DFT results

We ran B3LYP-D3(BJ) saddle energies with OrbMol vibrations in transition-state theory and a hole-coating simulation on N,N,1-trimethyl-1-(2,2,2-trifluoroethoxy)boranamine (250 °C) and found that its log₁₀ of the exposure needed for conformal coating of the hole (Pa·s) is 7.11.